Calculated properties

MoAu6Al in #123 by PET-OMat-S (machine-learned potential) (remark: not the ground state) -> GH 9.78 GPa, E_VRH 28.59 GPa, elastic tensor component C11 134.7 GPa, elastic tensor component C12 121.2 GPa, elastic tensor component C13 121.5 GPa, elastic tensor component C33 134.2 GPa
NbIr7 in #225 by MACE-MPA-0 (machine-learned potential) -> lowest ω_opt(Γ) (< 0 if imaginary) 85.65 cm⁻¹
Mo3Cu in Cmmm by PBEsol -> average DOS within approximately ±0.2 eV of the Fermi level 0.595 states/eV per atom, Fermi velocity averaged over the Fermi surface 6.121 10⁵ m/s, isotropically averaged Drude plasma energy 6.878 eV, ρ × λ (directional average) 7.488 10⁻¹⁶ Ω m²
Ba2Ga2O5 in C2/m by AM05 -> effective mass of electrons 0.35 m_0